{"formula": "monoclinic HfO2", "sg": "P2_1/c, monoclinic", "case": "Ba_Hf-Cu_i, +1 charge state, S = 1, near-C1 symmetry", "xc": "r²SCAN on HSE06 geometries", "integrated spin density summed over all Ba sites [electrons]": 0.03, "integrated spin density summed over all Cu sites [electrons]": 0.56, "integrated spin density summed over all Hf sites [electrons]": -0.03, "integrated spin density summed over all O sites [electrons]": 1.45}